FeVO3 (Pnma, orthorhombic)
functional: r²SCAN+rVV10
largest site-resolved magnetic moment: 3.46 Bohr magnetons
μ0M: 0.69 T
magnitude of the spin polarization at the Fermi level: 100 %
energetic preference for ferromagnetism over the lowest-lying alternative ordering: -46 meV per magnetic atom
observed: FeVO3 (phase not stated): saturation moment per atom 0.03 μB (4.2 K, at 11 kG, weak net moment, vibrating coil magnetometer)

GdTiGe (P4/nmm, tetragonal)
functional: r2SCAN
calculated E_gap: 0.00 eV

SrLaCoO4 (I4mm, tetragonal)
functional: r2SCAN
calculated Eg (direct): 1.05 eV

Rb2TlIn2 (I4/mmm, tetragonal)
functional: r²SCAN+rVV10
B0: 21 GPa

H2SiO (Cmcm, orthorhombic)
functional: r²SCAN+D4
formation energy per atom: -1.08 eV per atom

NaV2Br2Cl4 (Pnn2, orthorhombic)
functional: r2SCAN
cell volume per atom: 23.3 A^3/atom

EuAgBi (P63/mmc, hexagonal)
functional: r2SCAN
density: 9.07 g/cm³
decomposition energy ΔEd (compound minus competing phases): 11 meV/atom
E_coh: 3.13 eV per atom
DOS at the Fermi level: 0.13 per eV per atom

Hg3S2F2 (I213, cubic)
functional: r²SCAN+rVV10
formation energy per atom: -0.92 eV per atom

cryolite-type sodium hexafluoronickelate(III)
functional: r²SCAN+U
decomposition energy ΔEd (compound minus competing phases): -17 meV/atom

A15 Mo3Ir
functional: PBE
cell volume per atom: 15.5 A^3/atom

V3O5 (trivanadium pentoxide) (Cmcm, orthorhombic)
functional: r2SCAN
formation energy per atom: -2.67 eV per atom
observed: V3O5 (P2/c): formation enthalpy -1933 kJ/mol (298 K)

Li2RaEuH6 (P4/mmm, tetragonal)
functional: r2SCAN
density: 5.44 g/cm³
E_coh: 2.64 eV per atom